Simulation summary

At the r2SCAN+rVV10 level, a surface W atom (bonded to 10 W, and to O of the adsorbate; 0.1 Å above the adsorbate-free surface's top heavy atom; one of 3 alike) beside intact adsorbed Si(OEt)4 on clean (110) surface of tungsten (coverage = 0.88/nm2) (remark: partly dissociated, with a bond stretched by over 18%; at best metastable, as a reacted form is lower) shows a lower end of the W–W bond-length range of 2.71 angstrom, an upper end of the W–W bond-length range of 3.24 angstrom and a surface–adsorbate W–O bond length of 2.22 angstrom.